[HSE06@PBE] NaYAsBr [#160], (11-20) surface, film thickness 4.1 Å: electron affinity = 2.45 eV
[PET-OMAD-S (machine-learned potential)] TiNbGe2 [Cmmm]: compression modulus = 136 GPa